Computed values

A neutral Rh-on-V antisite in V2Rh9Al (space group P4/mmm) (48-atom cell, from the pure elements) was studied in HSE06 (remark: doubtful: it includes the strain energy of another functional's geometry), where its ΔEf equals 2.4 eV. the Pd4RhTi5(101) surface (space group P4/mmm, #123) (8.4 Å film) was studied in HSE06, where its density of states within about 0.2 eV of the Fermi energy equals 0.605 states/eV per atom.